Relaxed structures from a DFT study of Mn at the coincidence interface of Mo(110) with N-terminated WC-type TaN(0001)

They can include metastable forms and reference structures, such as a clean host or a free molecule. Learned potentials proposed many of the starting structures, and made any amorphous part.

A slab (MnMo89N56Ta42, net moment 1 μB), relaxed in r2SCAN with the first 43 atoms held:
188
Lattice="0 7.7175 0 -13.6428 0 0 0 0 34.03" pbc="T T F"
Ta -7.311 0.34 13.397
Ta -13.247 1.516 13.412
Ta -2.503 2.002 13.376
Ta -5.38 2.527 13.371
Ta -8.296 3.112 13.43
Ta -0.578 4.255 13.393
Ta -3.467 4.739 13.373
Ta -6.343 5.292 13.394
Ta -12.262 6.477 13.447
Ta -1.54 6.986 13.381
Ta -4.421 7.488 13.366
Ta -10.272 0.92 13.471
Ta -11.268 3.704 13.487
Ta -9.288 5.874 13.455
N -6.949 1.996 14.668
N -7.91 4.771 14.691
N -5.987 6.945 14.685
N -8.869 7.511 14.684
N -12.034 0.483 14.808
N -1.248 0.929 14.797
N -4.09 1.382 14.767
N -9.873 2.564 14.752
N -13.005 3.226 14.801
N -2.207 3.646 14.785
N -5.044 4.138 14.751
N -0.305 5.943 14.792
N -3.147 6.373 14.777
N -10.993 5.407 14.867
Mo -2.553 1.939 16.229
Mo -5.4 2.187 16.242
Mo -0.736 4.326 16.245
Mo -3.5 4.634 16.224
Mo -1.613 6.983 16.233
Mo -4.436 7.294 16.222
Mo -13.432 1.659 16.27
Mo -9.119 4.539 16.331
Mo -6.352 4.677 16.347
Mo -12.505 6.724 16.314
Mo -10.798 1.793 16.408
Mo -8.129 2.03 16.39
Mo -9.86 7.12 16.394
Mo -7.203 7.239 16.376
Mo -11.783 4.179 16.456
Mn -11.541 2.045 5.44
N -11.863 0.433 6.466
N -1.163 0.945 6.517
N -4.082 1.511 6.495
N -7.009 2.052 6.519
N -9.984 2.575 6.478
N -12.807 3.108 6.458
N -2.117 3.702 6.488
N -5.034 4.266 6.507
N -7.97 4.794 6.532
N -10.898 5.361 6.55
N -0.17 5.904 6.501
N -3.113 6.479 6.493
N -6.022 7.007 6.51
N -8.951 7.551 6.552
Ta -7.358 0.387 7.543
Ta -2.445 2.046 7.51
Ta -5.41 2.597 7.521
Ta -3.407 4.797 7.507
Ta -6.383 5.332 7.537
Ta -1.458 6.972 7.528
Ta -4.414 7.557 7.512
Ta -13.214 1.464 7.644
Ta -8.363 3.121 7.592
Ta -0.479 4.23 7.572
Ta -9.31 5.87 7.569
Ta -12.215 6.449 7.59
Ta -10.246 0.899 7.67
Ta -11.243 3.723 7.675
N -11.897 0.37 9.149
N -1.164 0.916 9.137
N -4.109 1.453 9.097
N -7.052 2.015 9.129
N -12.866 3.129 9.142
N -2.142 3.671 9.108
N -5.093 4.208 9.108
N -8.025 4.761 9.147
N -0.192 5.877 9.136
N -3.127 6.416 9.102
N -6.075 6.966 9.111
N -9.96 2.574 9.159
N -10.934 5.33 9.19
N -8.996 7.531 9.176
Ta -7.358 0.353 10.52
Ta -13.204 1.474 10.543
Ta -2.485 2.01 10.49
Ta -5.409 2.553 10.49
Ta -8.331 3.113 10.541
Ta -0.536 4.227 10.516
Ta -3.46 4.761 10.484
Ta -6.384 5.31 10.506
Ta -1.51 6.976 10.501
Ta -4.434 7.513 10.482
Ta -10.282 0.917 10.573
Ta -11.256 3.678 10.58
Ta -9.307 5.873 10.558
Ta -12.23 6.435 10.552
N -4.101 1.44 11.927
N -7.022 2.002 11.949
N -2.165 3.662 11.941
N -5.073 4.196 11.935
N -3.133 6.406 11.931
N -6.043 6.953 11.937
N -11.914 0.385 12.007
N -1.195 0.919 11.955
N -9.957 2.573 12.017
N -12.887 3.147 11.995
N -8 4.766 11.973
N -10.939 5.339 12.027
N -0.218 5.894 11.97
N -8.979 7.522 11.99
Mo -0.846 0.587 18.5
Mo -6.305 0.713 18.494
Mo -3.575 0.688 18.473
Mo -1.766 3.2 18.495
Mo -7.24 3.283 18.494
Mo -4.483 3.281 18.48
Mo -13.589 5.704 18.544
Mo -8.165 5.828 18.525
Mo -2.665 5.806 18.477
Mo -5.4 5.856 18.477
Mo -11.803 0.552 18.596
Mo -9.061 0.662 18.605
Mo -12.706 3.114 18.62
Mo -9.973 3.196 18.625
Mo -10.877 5.73 18.611
Mo -5.416 1.984 20.74
Mo -2.688 1.956 20.735
Mo -3.601 4.542 20.729
Mo -4.5 7.123 20.732
Mo -1.786 7.087 20.745
Mo -13.616 1.925 20.777
Mo -10.868 1.92 20.819
Mo -8.128 1.943 20.788
Mo -11.796 4.488 20.811
Mo -9.035 4.502 20.796
Mo -6.317 4.549 20.759
Mo -0.881 4.512 20.762
Mo -12.701 7.065 20.787
Mo -9.953 7.064 20.802
Mo -7.216 7.102 20.769
Mo -11.792 0.644 23.009
Mo -3.604 0.649 22.954
Mo -0.88 0.648 22.985
Mo -9.044 0.659 23.005
Mo -6.321 0.658 22.98
Mo -12.701 3.218 23.009
Mo -9.965 3.225 23.009
Mo -7.221 3.245 23.009
Mo -4.507 3.221 22.973
Mo -1.799 3.224 22.983
Mo -13.618 5.793 22.999
Mo -10.867 5.794 23.018
Mo -8.138 5.809 23.014
Mo -5.427 5.789 22.982
Mo -2.694 5.796 22.965
Mo -13.611 1.941 25.245
Mo -8.146 1.926 25.18
Mo -5.434 1.957 25.211
Mo -2.691 1.956 25.199
Mo -11.788 4.505 25.249
Mo -3.624 4.542 25.223
Mo -0.878 4.516 25.234
Mo -9.965 7.063 25.23
Mo -7.197 7.072 25.236
Mo -4.495 7.095 25.157
Mo -1.796 7.107 25.241
Mo -10.864 1.912 25.264
Mo -9.027 4.482 25.253
Mo -6.317 4.513 25.267
Mo -12.701 7.079 25.251
Mo -3.687 0.71 27.34
Mo -9.956 3.155 27.327
Mo -1.813 3.237 27.34
Mo -4.412 3.289 27.313
Mo -8.252 5.706 27.338
Mo -2.717 5.859 27.312
Mo -11.785 0.617 27.364
Mo -8.98 0.564 27.361
Mo -0.891 0.682 27.356
Mo -12.673 3.239 27.362
Mo -10.863 5.776 27.355
Mo -0.004 5.782 27.357
Mo -6.752 1.769 27.518
Mo -5.881 7.167 27.528

A slab (MnMo88N56Ta42, net moment 3.6 μB), relaxed in r2SCAN with the first 43 atoms held:
187
Lattice="0 7.7175 0 -13.6428 0 0 0 0 34.03" pbc="T T F"
Ta -7.311 0.34 13.397
Ta -13.247 1.516 13.412
Ta -2.503 2.002 13.376
Ta -5.38 2.527 13.371
Ta -8.296 3.112 13.43
Ta -0.578 4.255 13.393
Ta -3.467 4.739 13.373
Ta -6.343 5.292 13.394
Ta -12.262 6.477 13.447
Ta -1.54 6.986 13.381
Ta -4.421 7.488 13.366
Ta -10.272 0.92 13.471
Ta -11.268 3.704 13.487
Ta -9.288 5.874 13.455
N -6.949 1.996 14.668
N -7.91 4.771 14.691
N -5.987 6.945 14.685
N -8.869 7.511 14.684
N -12.034 0.483 14.808
N -1.248 0.929 14.797
N -4.09 1.382 14.767
N -9.873 2.564 14.752
N -13.005 3.226 14.801
N -2.207 3.646 14.785
N -5.044 4.138 14.751
N -0.305 5.943 14.792
N -3.147 6.373 14.777
N -10.993 5.407 14.867
Mo -2.553 1.939 16.229
Mo -5.4 2.187 16.242
Mo -0.736 4.326 16.245
Mo -3.5 4.634 16.224
Mo -1.613 6.983 16.233
Mo -4.436 7.294 16.222
Mo -13.432 1.659 16.27
Mo -9.119 4.539 16.331
Mo -6.352 4.677 16.347
Mo -12.505 6.724 16.314
Mo -10.798 1.793 16.408
Mo -8.129 2.03 16.39
Mo -9.86 7.12 16.394
Mo -7.203 7.239 16.376
Mo -11.783 4.179 16.456
N -1.13 0.95 6.517
N -4.055 1.507 6.498
N -6.982 2.057 6.526
N -12.826 3.148 6.547
N -2.104 3.709 6.507
N -5.03 4.264 6.503
N -7.956 4.81 6.543
N -0.157 5.908 6.531
N -3.079 6.467 6.499
N -6.007 7.019 6.512
N -11.853 0.388 6.557
N -9.904 2.596 6.564
N -10.878 5.349 6.565
N -8.931 7.561 6.554
Ta -2.457 2.037 7.529
Ta -5.387 2.59 7.528
Ta -3.432 4.795 7.524
Ta -6.365 5.345 7.542
Ta -1.482 6.996 7.541
Ta -4.41 7.552 7.521
Ta -7.343 0.38 7.556
Ta -10.27 0.921 7.597
Ta -13.18 1.476 7.572
Ta -8.321 3.133 7.576
Ta -11.241 3.676 7.599
Ta -0.509 4.236 7.557
Ta -9.296 5.885 7.591
Ta -12.211 6.433 7.587
N -1.173 0.915 9.124
N -4.11 1.458 9.104
N -7.05 2.009 9.132
N -2.151 3.668 9.113
N -5.091 4.213 9.109
N -8.026 4.768 9.15
N -0.197 5.879 9.139
N -3.129 6.421 9.106
N -6.071 6.968 9.118
N -11.9 0.367 9.166
N -9.968 2.568 9.173
N -12.867 3.125 9.156
N -10.934 5.325 9.175
N -8.999 7.526 9.162
Ta -7.361 0.352 10.521
Ta -13.203 1.473 10.536
Ta -2.483 2.011 10.494
Ta -5.409 2.554 10.493
Ta -8.336 3.112 10.542
Ta -0.534 4.226 10.519
Ta -3.458 4.762 10.489
Ta -6.385 5.311 10.509
Ta -1.508 6.977 10.504
Ta -4.433 7.515 10.487
Ta -10.284 0.916 10.566
Ta -11.256 3.676 10.572
Ta -9.31 5.872 10.559
Ta -12.229 6.434 10.555
N -4.101 1.441 11.929
N -2.164 3.663 11.943
N -5.073 4.197 11.937
N -3.132 6.407 11.933
N -6.044 6.954 11.939
N -11.914 0.385 12.007
N -1.191 0.92 11.956
N -7.022 2.002 11.95
N -9.959 2.572 12.016
N -12.886 3.145 11.994
N -8.001 4.765 11.974
N -10.94 5.336 12.027
N -0.218 5.893 11.973
N -8.981 7.523 11.99
Mo -0.847 0.587 18.5
Mo -6.308 0.713 18.497
Mo -3.577 0.689 18.472
Mo -1.768 3.2 18.493
Mo -7.242 3.283 18.495
Mo -4.485 3.282 18.48
Mo -13.589 5.704 18.545
Mo -8.166 5.828 18.527
Mo -2.668 5.807 18.478
Mo -5.403 5.856 18.478
Mo -11.803 0.553 18.598
Mo -9.061 0.66 18.603
Mo -12.708 3.114 18.618
Mo -9.973 3.194 18.625
Mo -10.878 5.73 18.613
Mo -5.417 1.984 20.738
Mo -2.692 1.956 20.732
Mo -3.604 4.544 20.727
Mo -4.505 7.124 20.733
Mo -1.788 7.089 20.743
Mo -13.619 1.926 20.773
Mo -10.868 1.913 20.815
Mo -8.132 1.945 20.794
Mo -11.793 4.487 20.812
Mo -9.036 4.504 20.8
Mo -6.319 4.55 20.76
Mo -0.883 4.513 20.759
Mo -12.702 7.063 20.786
Mo -9.952 7.062 20.802
Mo -7.222 7.102 20.777
Mo -11.787 0.643 23.012
Mo -0.881 0.649 22.976
Mo -9.045 0.656 23.019
Mo -6.324 0.659 22.982
Mo -3.606 0.652 22.951
Mo -12.7 3.221 23.004
Mo -9.964 3.23 23.01
Mo -7.218 3.239 23.009
Mo -4.516 3.223 22.973
Mo -1.802 3.225 22.979
Mo -13.62 5.793 22.992
Mo -10.869 5.797 23.02
Mo -8.138 5.808 23.02
Mo -5.433 5.788 22.985
Mo -2.698 5.796 22.963
Mo -4.486 7.095 25.146
Mo -13.612 1.942 25.234
Mo -8.139 1.929 25.184
Mo -5.428 1.963 25.21
Mo -2.688 1.957 25.187
Mo -11.795 4.511 25.241
Mo -9.039 4.466 25.221
Mo -3.628 4.543 25.219
Mo -0.882 4.518 25.229
Mo -12.705 7.083 25.239
Mo -1.793 7.104 25.233
Mo -10.877 1.918 25.261
Mo -6.344 4.519 25.298
Mo -9.948 7.046 25.263
Mo -7.172 7.076 25.27
Mo -9.001 0.599 27.33
Mo -3.674 0.694 27.327
Mo -9.99 3.166 27.299
Mo -1.813 3.243 27.33
Mo -4.421 3.281 27.29
Mo -10.936 5.796 27.349
Mo -2.725 5.867 27.308
Mo -11.822 0.616 27.363
Mo -0.886 0.675 27.355
Mo -12.681 3.223 27.353
Mo -13.641 5.784 27.355
Mo -6.735 1.698 27.519
Mn -8.172 5.598 27.486
Mo -5.84 7.132 27.52

A slab (MnMo88N56Ta42, net moment 3.3 μB), relaxed in r2SCAN with the first 43 atoms held:
187
Lattice="0 7.7175 0 -13.6428 0 0 0 0 34.03" pbc="T T F"
Ta -7.311 0.34 13.397
Ta -13.247 1.516 13.412
Ta -2.503 2.002 13.376
Ta -5.38 2.527 13.371
Ta -8.296 3.112 13.43
Ta -0.578 4.255 13.393
Ta -3.467 4.739 13.373
Ta -6.343 5.292 13.394
Ta -12.262 6.477 13.447
Ta -1.54 6.986 13.381
Ta -4.421 7.488 13.366
Ta -10.272 0.92 13.471
Ta -11.268 3.704 13.487
Ta -9.288 5.874 13.455
N -6.949 1.996 14.668
N -7.91 4.771 14.691
N -5.987 6.945 14.685
N -8.869 7.511 14.684
N -12.034 0.483 14.808
N -1.248 0.929 14.797
N -4.09 1.382 14.767
N -9.873 2.564 14.752
N -13.005 3.226 14.801
N -2.207 3.646 14.785
N -5.044 4.138 14.751
N -0.305 5.943 14.792
N -3.147 6.373 14.777
N -10.993 5.407 14.867
Mo -2.553 1.939 16.229
Mo -5.4 2.187 16.242
Mo -0.736 4.326 16.245
Mo -3.5 4.634 16.224
Mo -1.613 6.983 16.233
Mo -4.436 7.294 16.222
Mo -13.432 1.659 16.27
Mo -9.119 4.539 16.331
Mo -6.352 4.677 16.347
Mo -12.505 6.724 16.314
Mo -10.798 1.793 16.408
Mo -8.129 2.03 16.39
Mo -9.86 7.12 16.394
Mo -7.203 7.239 16.376
Mo -11.783 4.179 16.456
N -1.13 0.95 6.517
N -4.055 1.507 6.497
N -6.982 2.057 6.526
N -12.825 3.148 6.546
N -2.104 3.709 6.506
N -5.03 4.264 6.503
N -7.956 4.81 6.542
N -0.157 5.908 6.531
N -3.079 6.467 6.499
N -6.007 7.019 6.512
N -11.852 0.389 6.556
N -9.904 2.596 6.564
N -10.878 5.35 6.565
N -8.931 7.561 6.554
Ta -2.457 2.038 7.529
Ta -5.387 2.59 7.528
Ta -3.432 4.795 7.523
Ta -6.365 5.345 7.542
Ta -1.482 6.996 7.541
Ta -4.409 7.552 7.521
Ta -7.344 0.381 7.556
Ta -10.27 0.921 7.597
Ta -13.181 1.476 7.572
Ta -8.321 3.134 7.576
Ta -11.241 3.676 7.599
Ta -0.509 4.237 7.557
Ta -9.296 5.885 7.591
Ta -12.211 6.434 7.587
N -1.173 0.915 9.124
N -4.11 1.458 9.104
N -7.05 2.01 9.132
N -2.151 3.668 9.113
N -5.091 4.213 9.109
N -8.026 4.768 9.15
N -0.197 5.879 9.139
N -3.129 6.421 9.106
N -6.071 6.968 9.118
N -11.9 0.367 9.166
N -9.968 2.568 9.173
N -12.867 3.125 9.156
N -10.934 5.325 9.175
N -8.999 7.526 9.162
Ta -7.361 0.352 10.521
Ta -13.203 1.473 10.536
Ta -2.483 2.011 10.493
Ta -5.409 2.554 10.493
Ta -8.336 3.112 10.542
Ta -0.533 4.226 10.519
Ta -3.458 4.762 10.489
Ta -6.385 5.311 10.509
Ta -1.508 6.977 10.504
Ta -4.433 7.515 10.487
Ta -10.284 0.916 10.566
Ta -11.256 3.676 10.572
Ta -9.31 5.872 10.559
Ta -12.229 6.434 10.555
N -4.101 1.441 11.929
N -2.164 3.663 11.944
N -5.073 4.197 11.937
N -3.132 6.407 11.933
N -6.044 6.954 11.939
N -11.914 0.385 12.007
N -1.191 0.92 11.956
N -7.022 2.002 11.95
N -9.959 2.572 12.016
N -12.885 3.145 11.994
N -8.001 4.765 11.974
N -10.94 5.336 12.027
N -0.218 5.893 11.973
N -8.982 7.523 11.99
Mo -0.85 0.585 18.503
Mo -6.303 0.712 18.498
Mo -3.578 0.691 18.474
Mo -1.767 3.199 18.494
Mo -7.239 3.281 18.495
Mo -4.485 3.28 18.483
Mo -13.59 5.705 18.542
Mo -8.166 5.827 18.528
Mo -2.668 5.806 18.479
Mo -5.399 5.856 18.479
Mo -11.8 0.554 18.595
Mo -9.059 0.662 18.605
Mo -12.711 3.115 18.617
Mo -9.971 3.195 18.624
Mo -10.879 5.729 18.606
Mo -5.416 1.981 20.75
Mo -2.696 1.954 20.735
Mo -3.603 4.542 20.722
Mo -4.505 7.117 20.742
Mo -1.793 7.09 20.743
Mo -13.615 1.925 20.77
Mo -10.868 1.919 20.81
Mo -8.125 1.94 20.784
Mo -11.791 4.491 20.806
Mo -9.031 4.5 20.793
Mo -6.315 4.547 20.76
Mo -0.891 4.51 20.762
Mo -12.704 7.062 20.781
Mo -9.947 7.07 20.803
Mo -7.213 7.101 20.769
Mo -11.791 0.644 22.995
Mo -3.613 0.641 22.98
Mo -0.886 0.645 22.979
Mo -9.04 0.652 23.005
Mo -6.326 0.652 22.998
Mo -12.706 3.22 22.988
Mo -9.953 3.218 23.016
Mo -7.223 3.237 23.02
Mo -4.513 3.224 22.985
Mo -1.801 3.223 22.971
Mo -13.616 5.791 22.983
Mo -10.873 5.793 23.004
Mo -8.135 5.8 23.012
Mo -5.414 5.794 22.992
Mo -2.711 5.794 22.982
Mo -13.606 1.94 25.217
Mo -10.879 1.943 25.223
Mo -5.401 1.934 25.22
Mo -2.681 1.926 25.214
Mo -11.789 4.518 25.233
Mo -9.063 4.519 25.239
Mo -3.623 4.521 25.24
Mo -0.879 4.505 25.203
Mo -7.223 7.048 25.22
Mo -12.701 7.082 25.229
Mo -9.968 7.099 25.227
Mo -1.781 7.07 25.21
Mo -8.116 1.937 25.271
Mo -6.316 4.517 25.262
Mo -4.525 7.089 25.263
Mo -3.48 0.686 27.298
Mo -0.845 0.692 27.347
Mo -4.523 3.116 27.294
Mo -7.296 3.233 27.31
Mo -1.773 3.259 27.338
Mo -8.221 5.794 27.308
Mo -2.607 5.784 27.329
Mo -11.787 0.631 27.365
Mo -9.139 0.664 27.353
Mo -12.708 3.243 27.351
Mo -9.999 3.203 27.36
Mo -10.851 5.778 27.356
Mo -0.004 5.819 27.351
Mn -6.305 0.603 27.47

A slab (MnMo88N56Ta42, net moment 3.1 μB), relaxed in r2SCAN with the first 43 atoms held:
187
Lattice="0 7.7175 0 -13.6428 0 0 0 0 34.03" pbc="T T F"
Ta -7.311 0.34 13.397
Ta -13.247 1.516 13.412
Ta -2.503 2.002 13.376
Ta -5.38 2.527 13.371
Ta -8.296 3.112 13.43
Ta -0.578 4.255 13.393
Ta -3.467 4.739 13.373
Ta -6.343 5.292 13.394
Ta -12.262 6.477 13.447
Ta -1.54 6.986 13.381
Ta -4.421 7.488 13.366
Ta -10.272 0.92 13.471
Ta -11.268 3.704 13.487
Ta -9.288 5.874 13.455
N -6.949 1.996 14.668
N -7.91 4.771 14.691
N -5.987 6.945 14.685
N -8.869 7.511 14.684
N -12.034 0.483 14.808
N -1.248 0.929 14.797
N -4.09 1.382 14.767
N -9.873 2.564 14.752
N -13.005 3.226 14.801
N -2.207 3.646 14.785
N -5.044 4.138 14.751
N -0.305 5.943 14.792
N -3.147 6.373 14.777
N -10.993 5.407 14.867
Mo -2.553 1.939 16.229
Mo -5.4 2.187 16.242
Mo -0.736 4.326 16.245
Mo -3.5 4.634 16.224
Mo -1.613 6.983 16.233
Mo -4.436 7.294 16.222
Mo -13.432 1.659 16.27
Mo -9.119 4.539 16.331
Mo -6.352 4.677 16.347
Mo -12.505 6.724 16.314
Mo -10.798 1.793 16.408
Mo -8.129 2.03 16.39
Mo -9.86 7.12 16.394
Mo -7.203 7.239 16.376
Mo -11.783 4.179 16.456
N -1.131 0.949 6.517
N -4.055 1.506 6.498
N -6.983 2.056 6.526
N -12.826 3.148 6.547
N -2.105 3.708 6.507
N -5.031 4.263 6.503
N -7.957 4.809 6.543
N -0.157 5.907 6.531
N -3.08 6.466 6.5
N -6.007 7.019 6.512
N -11.853 0.388 6.557
N -9.905 2.596 6.564
N -10.879 5.349 6.565
N -8.931 7.561 6.554
Ta -2.457 2.037 7.529
Ta -5.387 2.59 7.528
Ta -3.433 4.795 7.524
Ta -6.365 5.344 7.542
Ta -1.482 6.996 7.541
Ta -4.41 7.551 7.521
Ta -7.344 0.38 7.556
Ta -10.271 0.921 7.597
Ta -13.181 1.476 7.572
Ta -8.321 3.133 7.576
Ta -11.241 3.676 7.599
Ta -0.509 4.236 7.557
Ta -9.297 5.885 7.591
Ta -12.211 6.433 7.587
N -1.173 0.915 9.124
N -4.109 1.458 9.104
N -7.05 2.009 9.132
N -2.151 3.668 9.113
N -5.091 4.213 9.109
N -8.026 4.767 9.15
N -0.197 5.879 9.14
N -3.129 6.421 9.106
N -6.071 6.968 9.118
N -11.9 0.367 9.166
N -9.968 2.568 9.173
N -12.867 3.125 9.156
N -10.934 5.325 9.175
N -8.999 7.526 9.162
Ta -7.361 0.352 10.521
Ta -13.203 1.473 10.536
Ta -2.483 2.011 10.494
Ta -5.409 2.554 10.493
Ta -8.336 3.112 10.542
Ta -0.534 4.226 10.519
Ta -3.458 4.762 10.489
Ta -6.385 5.311 10.509
Ta -1.508 6.977 10.504
Ta -4.433 7.515 10.487
Ta -10.284 0.916 10.566
Ta -11.256 3.676 10.572
Ta -9.31 5.872 10.559
Ta -12.229 6.434 10.555
N -4.101 1.441 11.929
N -2.164 3.663 11.943
N -5.073 4.197 11.937
N -3.132 6.407 11.933
N -6.044 6.954 11.939
N -11.914 0.385 12.007
N -1.191 0.92 11.956
N -7.022 2.002 11.95
N -9.959 2.572 12.016
N -12.885 3.145 11.994
N -8.001 4.765 11.974
N -10.94 5.336 12.027
N -0.217 5.893 11.973
N -8.982 7.523 11.99
Mo -0.846 0.585 18.5
Mo -6.3 0.711 18.497
Mo -3.575 0.69 18.474
Mo -1.766 3.198 18.496
Mo -7.237 3.28 18.497
Mo -4.482 3.28 18.481
Mo -13.59 5.703 18.545
Mo -8.165 5.827 18.524
Mo -2.666 5.808 18.477
Mo -5.396 5.854 18.481
Mo -11.8 0.552 18.598
Mo -9.057 0.661 18.605
Mo -12.707 3.113 18.616
Mo -9.971 3.194 18.622
Mo -10.877 5.727 18.607
Mo -2.69 1.95 20.738
Mo -5.411 1.977 20.745
Mo -3.601 4.536 20.733
Mo -4.5 7.117 20.745
Mo -1.792 7.088 20.748
Mo -13.618 1.924 20.774
Mo -10.864 1.92 20.81
Mo -8.123 1.941 20.782
Mo -11.789 4.49 20.807
Mo -9.026 4.502 20.795
Mo -6.314 4.546 20.752
Mo -0.882 4.512 20.755
Mo -12.699 7.063 20.781
Mo -9.945 7.068 20.801
Mo -7.209 7.099 20.767
Mo -11.788 0.639 22.995
Mo -9.035 0.647 23.002
Mo -3.615 0.642 22.982
Mo -0.882 0.641 22.987
Mo -6.323 0.657 22.992
Mo -12.702 3.214 22.992
Mo -9.955 3.218 23.009
Mo -7.214 3.23 23.017
Mo -4.511 3.23 22.979
Mo -1.799 3.219 22.976
Mo -13.621 5.787 22.995
Mo -10.869 5.787 23.002
Mo -8.131 5.797 23.01
Mo -5.411 5.802 22.99
Mo -2.691 5.794 22.973
Mo -13.601 1.933 25.219
Mo -10.872 1.93 25.23
Mo -8.139 1.948 25.225
Mo -2.673 1.96 25.192
Mo -11.788 4.509 25.237
Mo -9.046 4.512 25.244
Mo -3.62 4.534 25.233
Mo -0.865 4.502 25.205
Mo -12.694 7.068 25.225
Mo -9.962 7.089 25.221
Mo -7.206 7.069 25.248
Mo -4.513 7.063 25.211
Mo -5.376 1.925 25.263
Mo -6.313 4.513 25.253
Mo -1.805 7.094 25.251
Mo -6.421 0.705 27.326
Mo -0.789 0.663 27.339
Mo -7.237 3.157 27.327
Mo -1.802 3.192 27.329
Mo -12.705 3.259 27.345
Mo -4.525 3.271 27.286
Mo -2.561 5.721 27.34
Mo -8.244 5.792 27.335
Mo -11.788 0.62 27.351
Mo -9.048 0.629 27.359
Mn -3.557 0.713 27.409
Mo -9.976 3.167 27.354
Mo -10.842 5.79 27.357
Mo -0.012 5.791 27.365
